Computed values

Compound; Symmetry; Case; Theory; Unit-cell parameter a [Å]; b lattice parameter [Å]; c lattice constant [Å]; Average bond length at the dopant site (6 nearest neighbors) [Å]; Relative change in mean atomic volume [%]
Y2Sc3N5; C2/m, no. 12; O_N defect (next to 3 Sc and 3 Y), 1/15 substitution; GGA-PBEsol; 10.84; 3.277; 8.032; 2.358; -0.519